Computed values

Compound & Space group & Case & Functional & Remark & Result \\
\hline
niobium selenide (Nb$_{3}$Se) & No. 223 & - & PET-OMAD-S (machine-learned potential) & - & lowest q = 0 optical phonon frequency ν$_{opt}$ (minus sign if imaginary) 111.9 cm^-1 \\
Cd4SSe2Te & P-4m2 & - & PET-OMAD-S+D3(BJ) (machine-learned potential) & - & lowest q = 0 optical phonon frequency ν$_{opt}$ (minus sign if imaginary) 27.44 cm^-1 \\
Ru6HfGe4 & P-6m2 & - & DFT (PBEsol) & - & lowest q = 0 optical phonon frequency ν$_{opt}$ (minus sign if imaginary) 50.41 cm^-1 \\
Cr4Mg2CAs & P-3m1 & - & r2SCAN meta-GGA & doubtful & lowest q = 0 optical phonon frequency ν$_{opt}$ (minus sign if imaginary) 35.62 cm^-1 \\
Zr$_{3}$Ge$_{2}$SiN$_{8}$ & No. 160 & - & SevenNet-0 (machine-learned potential) & - & lowest q = 0 optical phonon frequency ν$_{opt}$ (minus sign if imaginary) 33.61 cm^-1 \\
lithium silver gallium selenide (LiAgGa$_{2}$Se$_{4}$) & No. 82 & - & DFT (PBEsol) & - & lowest q = 0 optical phonon frequency ν$_{opt}$ (minus sign if imaginary) 42.26 cm^-1 \\
InSb$_{3}$STe$_{5}$ & No. 8 & - & rVV10 & - & lowest q = 0 optical phonon frequency ν$_{opt}$ (minus sign if imaginary) 31.51 cm^-1 \\
Gd$_{4}$BiSbN$_{4}$ & No. 123 & - & DFT (PBEsol) & - & lowest q = 0 optical phonon frequency ν$_{opt}$ (minus sign if imaginary) 27.68 cm^-1 \\
intermetallic MnCo$_{2}$Ni$_{9}$ & No. 123 & - & MEAM (force field) & - & lowest q = 0 optical phonon frequency ν$_{opt}$ (minus sign if imaginary) 107.2 cm^-1 \\
ZrTeHI & No. 160 & - & rev-vdW-DF2 & - & lowest q = 0 optical phonon frequency ν$_{opt}$ (minus sign if imaginary) 91.18 cm^-1 \\
intermetallic CrGa$_{12}$ & No. 204 & - & SevenNet-l3i5 (machine-learned potential) & - & lowest q = 0 optical phonon frequency ν$_{opt}$ (minus sign if imaginary) 55.57 cm^-1 \\
Sr$_{2}$MgSO$_{6}$ & No. 225 & - & DFT (PBEsol) & - & lowest q = 0 optical phonon frequency ν$_{opt}$ (minus sign if imaginary) 137.9 cm^-1; ⟨ε$_{∞}$⟩ 3.792; zero-frequency electronic refractive index (directional average) 1.947; n$_{e}$ − n$_{o}$ 0.000 \\
AlTi2BiO6 & I4mm & - & PET-OMat-S (machine-learned potential) & - & lowest q = 0 optical phonon frequency ν$_{opt}$ (minus sign if imaginary) 52.73 cm^-1 \\
C$_{6}$H$_{3}$Cl$_{2}$NO$_{2}$ & No. 11 & at 2 GPa & r²SCAN+D3(BJ) & - & lowest q = 0 optical phonon frequency ν$_{opt}$ (minus sign if imaginary) 33.07 cm^-1 \\
ZnCN$_{2}$ & No. 194 & - & DFT-LDA & - & lowest q = 0 optical phonon frequency ν$_{opt}$ (minus sign if imaginary) 32.58 cm^-1 \\
In$_{3}$AlP$_{2}$Bi$_{2}$ & No. 1 & - & SevenNet-0 (machine-learned potential) & - & lowest q = 0 optical phonon frequency ν$_{opt}$ (minus sign if imaginary) 23.05 cm^-1 \\
intermetallic FeCo$_{9}$Ni$_{2}$ & No. 156 & - & EAM (force field) & - & lowest q = 0 optical phonon frequency ν$_{opt}$ (minus sign if imaginary) 33.75 cm^-1 \\
intermetallic YAuCu$_{4}$ & No. 216 & - & DFT (PBEsol) & - & lowest q = 0 optical phonon frequency ν$_{opt}$ (minus sign if imaginary) 92.42 cm^-1 \\
strontium zirconium titanium oxide (Sr$_{3}$ZrTi$_{2}$O$_{9}$) & No. 164 & on the lattice of Ba3ZrTi2O9 & DFT (PBEsol) & - & lowest q = 0 optical phonon frequency ν$_{opt}$ (minus sign if imaginary) -109.6 cm^-1; ⟨ε$_{∞}$⟩ 5.718; zero-frequency electronic refractive index (directional average) 2.391; n$_{e}$ − n$_{o}$ -0.008 \\
magnesium molybdenum oxide (Mg$_{2}$MoO$_{5}$) & No. 63 & - & PET-OMat-S (machine-learned potential) & - & lowest q = 0 optical phonon frequency ν$_{opt}$ (minus sign if imaginary) -119.7 cm^-1 \\
GeSeTe & Immm & - & rVV10 & - & lowest q = 0 optical phonon frequency ν$_{opt}$ (minus sign if imaginary) 30.23 cm^-1 \\
MgZrPd2 & P4/mmm & - & DFT (PBEsol) & - & lowest q = 0 optical phonon frequency ν$_{opt}$ (minus sign if imaginary) 98.29 cm^-1 \\
tin tungsten molybdenum sulfide (Sn$_{2}$WMoS$_{8}$) & No. 156 & - & MACE-MPA-0+D3(BJ) (machine-learned potential) & - & lowest q = 0 optical phonon frequency ν$_{opt}$ (minus sign if imaginary) 18.57 cm^-1 \\
Ta2MnPt9 & P4/mmm & - & DFT (PBEsol) & - & lowest q = 0 optical phonon frequency ν$_{opt}$ (minus sign if imaginary) 64.01 cm^-1 \\